Simulation summary

| crystal | space group | system | method | remark | result |
|---|---|---|---|---|---|
| clean Ru(0001) surface | - | reaction Ru(chd)(CO)3 → Ru(chd)(CO)2* + CO* (Ru(chd)(CO)3 = tricarbonyl(1,3-cyclohexadiene)ruthenium) at a full inhibitor layer of ethanol (bound by EtOH → C2H5O* + ½ H2; 5.7 per nm²), less one molecule per cell,, lateral cell area 1.57 nm², under 10 Pa of gas | transition-state theory on r²SCAN+rVV10 | not checked against measurements; from a constrained structure, not a true saddle; the inhibitors move aside, over an unknown barrier; the rate leaves out the wait in a deeper state, so may be far too fast; the top may be a constrained point on the way into the layer; with estimated vibrations | log10 of the prefactor of the reaction from the adsorbed state in s⁻¹ at 250 °C 10.6; log10 of the rate constant from the adsorbed state in s⁻¹ at 250 °C 3.2 |
| Mo((CH3)3CNH)((CH3)3CN)(NH) adsorbed on Mo/N-terminated β-Mo2N(001) | - | - | rev-vdW-DF2 | this method missed its lab check | formation energy (reference phases: Mo(s), CH4(g), NH3(g), H2(g)) 2.59 eV |
| Ru(OAc)2 → Ru(OAc) + OAc (gas phase) | - | - | PBE0-D3(BJ)//ωB97X-D3(BJ) | not checked against measurements | bond dissociation energy D_0 4.43 eV |
| clean Si(001)-(2×1) surface with a nearby Ga atom in the nearest equivalent top site without a bond to the reaction site | - | reaction Si2H6(g) → Si2H5* + H* (dissociative adsorption) at the two atoms of one dimer (bare Si and bare Si), 2.36 nm² supercell | rev-vdW-DF2//r²SCAN+rVV10 | not checked against measurements | adsorption energy prior to reaction, negative for binding -0.55 eV; E(product) − E(separated reactants) -2.33 eV |
| CH3NH(ads) → CH3N(ads) + H(ads) on NiSi(111) with mixed Ni/Si termination | - | - | r²SCAN+rVV10//rev-vdW-DF2 | not checked against measurements | surface reaction energy ΔE, each adsorbate in its own cell -0.36 eV |
| Pb2ZrTiO6 | R3m | Hf on Zr's site | HSE06 hybrid DFT | this charge state isn't settled | shortest Hf–O separation, defect charge +4 1.96 angstrom; hafnium displacement from the lattice site in the +4 charge state 0.37 angstrom; shortest Hf–O separation, defect charge 0 2.01 angstrom; hafnium displacement from the lattice site in the 0 charge state 0.02 angstrom |
| amorphous In-Ga-Zn oxide (In:Ga:Zn = 1:3:2) | - | In atom (neighbours O at 2.08, 2.09, 2.10, 2.18 and 2.31 Å; nearest metal Ga at 3.04 Å; 2.56 Å from the defect) at an O vacancy (charge +1; the missing O was bonded to 1 In, 1 Ga and 1 Zn; nearest metals Zn at 1.7 Å, Ga at 1.9 Å, In at 2.6 Å, Ga at 3.0 Å and Ga at 3.0 Å) | r2SCAN meta-GGA | a learned potential made the glass; this form is never the stable one in HSE06 | spin-up minus spin-down s-electron count in the atomic PAW sphere 0.002 electrons; atomic p spin population (PAW sphere) 0.000 electrons; local d spin magnetization in the PAW sphere 0.000 electrons |
| the reaction acac* + NH3* → Hacac* + NH2* on Mo(110) | - | Hacac: acetylacetone (enol), acac: acetylacetonate | rev-vdW-DF2 | this method missed its lab check; the barrier may be too low, as DFT didn't follow the whole path | ETS − EIS, with the reactants adsorbed separately as the initial state 1.08 eV |
| clean GaN(0001)-(2×2) with Ga adatoms | - | reaction GaH(g) → GaH* (adsorption of a growth species), 1.05 nm² supercell | HSE06-D3(BJ)//r²SCAN+rVV10 | not checked against measurements | energy change on adsorption ΔE -2.95 eV |
| amorphous multicomponent oxide with In, Ga and Zn cations in a mole ratio of 3:1:1 | - | O atom (bonded to 1 In and 2 Ga; 3.21 Å from the defect) at an O vacancy holding one H (charge +1; as H on metal; the missing O was bonded to 3 In and 1 Ga; nearest metals Ga at 1.7 Å, In at 2.3 Å, In at 2.6 Å, In at 2.7 Å and In at 3.3 Å) | r2SCAN meta-GGA | not checked against measurements; a learned potential made the glass; without the cell's charged background, about 0.2 eV higher per unit of positive charge; with the core hole its sign may differ | O 1s BE shift (initial state only) vs. mean O BE of the defect-free film 0.09 eV; defect-induced initial-state shift in the O 1s binding energy of the same atom -0.10 eV |
| clean W(110) surface | - | reaction [C5H7O2]* + Zr(NMe2)4 → NMe2* + [C5H7O2]Zr(NMe2)3* (Zr(NMe2)4 = tetrakis(dimethylamido)zirconium) at a full inhibitor layer of acetylacetone (enol) (bound by Hacac → C5H7O2* + ½ H2; 2.7 per nm²), lateral cell area 1.48 nm², under 10 Pa of gas | transition-state theory on rev-vdW-DF2//r²SCAN+rVV10 | not checked against measurements; a higher saddle may lie on the way; with estimated vibrations | log10 of the rate constant from the adsorbed state in s⁻¹ at 250 °C -20.4 |
| a free-standing (010) film of 4 cation layers cut from polar orthorhombic (Pca21) Hf0.5Zr0.5O2 | - | polar axis c, Hf and Zr in alternate planes, with 2 H2O taken up on each face per 27 Å² cell | r²SCAN+rVV10 | the same calculation in HSE06 missed its lab check; sensitive to the arrangement of H; the k-mesh can miss a band edge | ionisation potential from the bulk valence band maximum averaged over the two faces 7.00 eV |